## the reaction CH3N(CH3)CHC(CH3)O* → N(CH3)2* + CH3C(CH)O* on Al/Cu-terminated η2-CuAl(001) (axes b < c < a)
r2SCAN+rVV10//rev-vdW-DF2 results
remark: not checked against measurements
reaction energy (each species adsorbed separately): -0.54 eV

## V_W near the a-HfO2/1L-WS2 interface, 3.1 Å into monolayer WS2 from interface 2, site bonded to 6 S
HISS results
remark: one site in one model; a metastable level in HSE06; not converged with the cell's size; the same calculation in HSE06 missed its lab check
transition level above valence band of monolayer WS2 (+2/0): 0.70 eV

## gas-phase ion-pair formation e⁻ + PdCl2(cod) → PdCl(cod)⁺ + Cl⁻ + e⁻, cod: 1,5-cyclooctadiene
B2GP-PLYP-D3(BJ)//ωB97X-D3(BJ) results
remark: not checked against measurements
thermochemical threshold energy at 0 K: 6.40 eV

## Ge(001)-(2×1)-Cl surface, reaction Sn (second layer) + Ge (top layer) → Sn (top layer) + Ge (second layer) (direct exchange between the top two layers; the two bonded atoms swap places directly, with no adatom or vacancy to help), periodic surface cell, 2.56 nm²
HSE06-D3(BJ)//r2SCAN+rVV10 results
remark: not checked against measurements; a structure isn't fully relaxed; its electronic state is in doubt
activation barrier: 2.54 eV
reverse barrier: 2.74 eV

## Si–O bond-breaking reaction of HF with the gallium silicate cluster SiF3-OGa(OH)2(H2O) in water, 3 additional explicit water molecules, 1 M etchant, associative mechanism
ωB97M-V/SMD//B3LYP-D4 results
remark: this method missed its lab check; the metal has fewer neighbors than in many solids, so may react far more easily than its film; the metal may hold too few waters; forms with a further bridge, which can be much lower, were left out
gas-phase electronic part of the Gibbs energy barrier at 25 °C: -66.6 kJ/mol
continuum solvation part of the Gibbs energy barrier at 25 °C: 95.8 kJ/mol
zero-point part of the Gibbs energy barrier at 25 °C: 3.2 kJ/mol
thermal enthalpy part of the Gibbs energy barrier at 25 °C: -2.9 kJ/mol
entropic (-TΔS) part of the Gibbs energy barrier at 25 °C: 4.9 kJ/mol

## tetragonal F2Mg, Bi substitutional on Mg
DFT-r2SCAN results
local moment on the Bi atom (charge +2, in its PAW sphere): 0.19 μB
local moment on the Bi atom (charge 0, in its PAW sphere): 0.57 μB
local moment on the Bi atom (charge -2, in its PAW sphere): 0.57 μB

## aqueous oxidation of the Si-As bond of SiF3-AsH2 (a cluster model of arsenic-doped silicon) by H2O2, with 3 extra water molecules treated explicitly, 1 mol L⁻¹ etchant, oxidation via a multistep mechanism
ωB97M-V/SMD//B3LYP-D4 results
remark: this method missed its lab check
Gibbs energy of the reactant complex relative to the separated reactants (25 °C): 33.2 kJ/mol
Gibbs energy of the first transition state relative to the separated reactants (Si-O forms and H transfer, 25 °C): 41.3 kJ/mol
Gibbs energy of the intermediate relative to the separated reactants (adduct, 25 °C): 35.1 kJ/mol
Gibbs energy of the second transition state relative to the separated reactants (As-O forms, Si-As breaks, O-O breaks and H transfer, 25 °C): 72.9 kJ/mol
Gibbs energy of the product complex relative to the separated reactants (25 °C): -379.4 kJ/mol

## heavily Cd-doped 4H-SiC (P6_3mc) with 2.78% substitution on the Si sublattice (1.3×10²¹ cm⁻³), neutral dopant in a periodic supercell, hexagonal site with 4 C neighbors, undoped r2SCAN lattice parameters, 3m site symmetry, without SOC
LAK on r2SCAN geometries results
remark: not checked against measurements; another form is close in energy, and other methods may prefer it; the valence band edge is ill-defined
computed mean energy of the third-lowest minority-spin impurity band in the gap (above the valence band edge): 0.940 eV
computed bottom of the third-lowest minority-spin impurity band in the gap (above the valence band edge): 0.72 eV
computed top of the third-lowest minority-spin impurity band in the gap (above the valence band edge): 1.12 eV
filling of the third-lowest minority-spin impurity band in the gap: 0.0 %
share on Cd of the third-lowest minority-spin impurity band in the gap: 19 %
share on Cd's neighbors of the third-lowest minority-spin impurity band in the gap: 42 %

## SiO2(101) surface in the α-cristobalite phase with a silanol number of 4.9 OH/nm² (single silanols), etch step (*O)3Si(NH2) + HF(g) + H2O(g) → (*O)3SiF + H2O(g) + NH3(g) (HF replacing NH2, with H2O as the proton's relay), supercell cross-section 1.63 nm²
transition-state theory on r2SCAN+rVV10 results
remark: this method missed its lab check on barriers; a higher saddle may lie on the way; a proton is already shared or passed in the adsorbed state; other bonds change too; the products lie above the transition state
log10 of the rate constant of crossing the barrier in s⁻¹ (from the adsorbed state, 25 °C): -0.8
log10 of the rate constant of crossing the barrier in s⁻¹ (from the adsorbed state, 250 °C): 4.8
log10 of the rate constant of crossing the barrier in s⁻¹ (from the adsorbed state, 600 °C): 7.7

## InGaZnO4 quenched into the amorphous state at 270 K ps⁻¹, O atom (bonded to 3 In; 3.74 Å from the defect) at an O vacancy with one H 3.6 Å away (charge -1; as H on metal; the missing O was bonded to 2 In and 1 Ga; the metals nearest to the vacant site are Zn at 1.5 Å, In at 1.9 Å, Zn at 2.1 Å, Zn at 2.6 Å and Ga at 3.0 Å)
LAK on r2SCAN geometries results
remark: such values missed their lab check; a learned potential made the glass; metals trap two of the electrons, and in HSE06 such forms are almost never as stable as charge +1; includes a lasting rearrangement of the glass
quadrupole coupling C_Q of ¹⁷O: 4.58 MHz

## H-covered Ge(110) with one adatom bound to each topmost Ge, etch step (*Ge)(*GeH)GeBr2 → the surface without it + GeBr2(g) (GeBr2 leaving; once the site has reacted with 1 HBr), supercell cross-section 1.36 nm²
transition-state theory on RPBE//r2SCAN+rVV10 results
remark: r2SCAN+rVV10 missed its lab check on barriers
log10 of the rate constant of crossing the barrier in s⁻¹ (25 °C): 10.5
log10 of the rate constant of crossing the barrier in s⁻¹ (250 °C): 12.1

## S-adsorbed ZrN(100) (θ = 9.5 S/nm², initially adsorbate-free surface), 0.84 nm^2 surface supercell
r2SCAN+rVV10 results
remark: a rebuilt layer, which a real surface needn't reach; from a provisional projection; the slab may be too thin
mean ICOHP of the intact back bonds to N before the modification (surface Zr bonded to 2 S of the added atoms): -3.58 eV
mean ICOHP of the intact back bonds to N after the modification (surface Zr bonded to 2 S of the added atoms): -3.69 eV

## indium gallium oxide (amorphous, 2 In per 1 Ga), O atom (bonded to 3 In and 1 Ga; 2.83 Å from the defect) at two interstitial H from a split H2 (charge 0; as one H on metal and a hydroxyl; the metals nearest to either H are In at 1.7 Å, Ga at 2.5 Å, In at 2.7 Å, In at 2.8 Å and In at 3.0 Å)
DFT-r2SCAN results
remark: such values missed their lab check; a learned potential made the glass
quadrupole coupling C_Q of ¹⁷O: -1.45 MHz
field-gradient asymmetry η: 0.61

## gas-phase TS for protolytic formation of GaCl2F from GaClF2 and HCl with release of HF, singlet PES
ωB97X-D3(BJ) results
magnitude of the imaginary frequency: 513 cm-1
total Hirshfeld charge on the first reactant's atoms: -0.11 e

## tetragonal O3SrTi (I4/mcm), Na–Na defect pair (Na_Sr–Na_Sr), charge -1, spin 1/2, about C1 symmetry, nucleus: O with 2 Ti at 1.89 to 2.08 Å and 2 Sr at 2.63 to 2.73 Å, 2.65 Å from the atom with the most spin, mean of 2 alike
DD-PBE0 on HSE06 geometries results
remark: this charge is never the stable one; some of the distortion may be the host's own
isotropic ¹⁷O hyperfine coupling a: -9.94 MHz
axial ¹⁷O hyperfine coupling b (A∥ = a + 2b): -15.7 MHz
quadrupole coupling eQVzz/h of ¹⁷O: -1.99 MHz
net spin on the atom (in its Voronoi cell): 0.095 electrons

## OZn, Li–N defect pair (Li_Zn–N_O), charge -1, spin 1/2, about C3v symmetry, nucleus: O with 4 Zn at 1.95 to 1.99 Å, 3.28 Å from the atom with the most spin, mean of 6 alike
r2SCAN on HSE06 geometries results
remark: in a test radical the isotropic part was over 25% off the all-electron value
isotropic ¹⁷O hyperfine coupling a: 2.28 MHz
axial ¹⁷O hyperfine coupling b (A∥ = a + 2b): -0.17 MHz